Calculated properties

- the aqueous cleavage of the Hf-O bond of HfF3-OHf(OH)3 (a cluster model of HfO2) by water, 3 further explicit waters, in pure water, hydrolysis: PBE0-D3(BJ)/SMD//B3LYP-D4 (remark: this method missed its lab check; the change with temperature is unreliable; the metal has fewer neighbors than in many solids, so may react far more easily than its film; the metal may hold too few waters; ωB97M-V's barriers on metals are below measured ones; forms with a further bridge, which can be much lower, were left out) log10 of the Eyring rate per bond in s⁻¹ (80 °C, in pure water) 4.3, log10 of the Eyring rate per bond in s⁻¹ (160 °C, in pure water) 5.9